First-principles data

Task: estimate the LAK on r²SCAN geometries result for an In atom (bonded to 6 O; 2.72 Å from the defect) at interstitial H (charge +1; as a hydroxyl; nearest metals Zn at 2.4 Å, In at 2.6 Å, In at 2.7 Å, Ga at 2.9 Å and In at 3.4 Å) in a-InGaZnO4 (low density, 5.53 g/cc) (remark: such values missed their lab check, which had only other elements; a learned potential made the glass; includes a lasting rearrangement of the glass).
Answer: C_Q(¹¹⁵In) 297 MHz